{"compound": "Pb4SnS5", "space_group": "I4/mmm", "method": "r2SCAN+rVV10", "bulk modulus B0 [GPa]": 60}
{"compound": "RuLu", "space_group": "Pm3̄m, cubic", "method": "r²SCAN", "net magnetic moment μ [μB per atom]": 0.0}
{"compound": "MgZn4Se5", "space_group": "I-4", "method": "the study of doping limits (r2SCAN+rVV10, against HSE06's band edges)", "E_pin(p-type) − E_VBM [eV]": -0.29, "n-type Fermi-level limit below EC [eV]": 0.02}
{"compound": "Mg4VO5", "space_group": "I4/m", "method": "r2SCAN+U", "V/N [Å3/atom]": 9}
{"compound": "cubic CdO2", "space_group": "Pa-3", "method": "HSE06 with spin-orbit coupling", "Eg,dir − Eg (HSE06+SOC) [eV]": 0.04, "spin–orbit lowering of the HSE06 gap Eg [eV]": 0.01}
{"compound": "Hf6C5", "space_group": "C2/m", "method": "r²SCAN", "V/N [Å3/atom]": 14}
{"compound": "Bi2Ge2O7", "space_group": "C2/m", "method": "r²SCAN", "energy separation to the next conduction band at the CBM [eV]": 1.95, "minimum energy spacing between the highest and second-highest valence bands near the band edge [eV]": 1.06, "minimum eigenvalue of the hole effective-mass tensor [mₑ]": 0.89, "largest principal effective mass of holes [mₑ]": 5.29, "energy separation between the VBM and the opposite-spin valence band edge [eV]": 0.00, "VB1–VB2 splitting at the VBM [eV]": 1.28}
{"compound": "NbHf₇O₁₆", "space_group": "P1, triclinic", "method": "r²SCAN", "remark": "the magnetic order is undecided", "net magnetic moment μ [μB per atom]": 0.0}
{"compound": "AlNa₃Te₃", "space_group": "P2₁/c, monoclinic", "method": "r²SCAN", "net magnetic moment μ [μB per atom]": 0.0}
{"compound": "CrTe₅", "space_group": "P1̄, triclinic", "method": "r2SCAN+rVV10", "V/N [Å3/atom]": 31}
{"compound": "CoHfGe", "space_group": "Pnma, orthorhombic", "method": "r²SCAN", "maximum local magnetic moment [μB]": 1.01, "saturation magnetization [T]": 0.24, "absolute spin polarisation at the Fermi level [%]": 16, "energy change from FM to the most stable non-FM ordering [meV per magnetic atom]": 7}
{"compound": "Zn₃Ni₄Mn", "space_group": "P4/mmm, tetragonal", "method": "r²SCAN", "bulk modulus B0 [GPa]": 166}
{"compound": "Mg12Cd4Te15Se", "space_group": "R3m", "system": "(41-50) surface", "method": "r²SCAN", "γ_surf [J/m^2]": 0.5}
{"compound": "zinc-blende GaP", "space_group": "F-43m", "method": "HSE", "computed bandgap energy [eV]": 2.3, "expt.": "band gap 2.26 eV (zinc blende, indirect)"}
{"compound": "Rh₃Cr₂", "space_group": "I4/mmm, tetragonal", "method": "r²SCAN", "V/N [Å3/atom]": 14}
{"compound": "Rh₄NiGe₂", "space_group": "R3̄m, rhombohedral", "method": "r²SCAN", "net magnetic moment μ [μB per atom]": 0.2}
{"compound": "Ta₂ScS₄", "space_group": "Imm2, orthorhombic", "method": "r²SCAN", "D_calc [g/cc]": 6.91, "energy above the convex hull of competing phases [meV atom⁻¹]": 101, "atomization energy per atom [eV per atom]": 6.01}
{"compound": "In₃CuSb₂Te₂", "space_group": "C2, monoclinic", "method": "the study of doping limits (r2SCAN+rVV10, against HSE06's band edges)", "E_pin(p-type) − E_VBM [eV]": 0.11, "n-type Fermi-level limit below EC [eV]": 0.08}
{"compound": "NbTi₃₅", "space_group": "P6̄m2, hexagonal", "method": "r²SCAN", "D_calc [g/cc]": 4.70, "energy above the convex hull of competing phases [meV atom⁻¹]": 32, "atomization energy per atom [eV per atom]": 4.71, "N(EF) [per eV per atom]": 0.88}
{"compound": "VRu₁₆Bi₇O₄₈", "space_group": "P3̄1m, trigonal", "method": "r²SCAN", "G [GPa]": 63, "elastic modulus (E) [GPa]": 167}
{"compound": "Ta₃LiO₈", "space_group": "Cmmm, orthorhombic", "method": "HSE", "computed bandgap energy [eV]": 4.2}
{"compound": "Zr₃Ba₈Sb₄O₂₄", "space_group": "I4/mmm, tetragonal", "method": "a search for surface states (r2SCAN)", "remark": "a learned potential puts a cut that couldn't be used 0.18 J/m² lower", "computed energy range of the band gap covered by surface states [eV]": 4.14}
{"compound": "CaGdPt4", "space_group": "F-43m", "system": "(100) surface", "method": "r²SCAN", "γ_surf [J/m^2]": 1.4}
{"compound": "Cd₂Li₇", "space_group": "P3̄m1, trigonal", "method": "r²SCAN", "V/N [Å3/atom]": 18}
{"compound": "Ga₃₁AgSb₈As₂₄", "space_group": "R3m, rhombohedral", "method": "r²SCAN", "D_calc [g/cc]": 5.39, "energy above the convex hull of competing phases [meV atom⁻¹]": 52, "atomization energy per atom [eV per atom]": 3.15, "N(EF) [per eV per atom]": 0.12}
{"compound": "V₃AlO₉", "space_group": "C2/c, monoclinic", "system": "(100) face, on: cation, u: V 0", "method": "r2SCAN+U with 0 eV on V", "remark": "with the H2O split", "adsorption energy for H₂O bound to a cationic metal or metalloid centre [eV]": -1.49, "ΔΔE_ads(H₂O − NH₃) at a metal/metalloid ion site [eV]": 0.24}
{"compound": "CaGeO₃ perovskite", "space_group": "Pnma, orthorhombic", "system": "Hᵢ center", "method": "a hydrogen-like model (on r2SCAN's band mass)", "remark": "a hydrogen-like estimate", "defect donor level below the conduction band edge [eV]": 0.02, "ionization energy of the deepest defect level, measured from the nearer band edge [eV]": 0.02}
{"compound": "PtPdSi₂", "space_group": "P2₁/m, monoclinic", "method": "r²SCAN", "computed bandgap energy [eV]": 0.0}
{"compound": "Mo₂NbO₈", "space_group": "P3̄m1, trigonal", "method": "r²SCAN", "bulk modulus B0 [GPa]": 37}
{"compound": "Ti₈N₅", "space_group": "P4̄m2, tetragonal", "method": "RPBE", "RPBE ΔE_ads(*N) [eV]": -3.60}
{"compound": "TiNiCu", "space_group": "I4mm", "method": "r²SCAN", "V/N [Å3/atom]": 13}
{"compound": "BaAuZn2Ge", "space_group": "I4mm", "method": "r²SCAN", "formation enthalpy [eV per atom]": -0.5}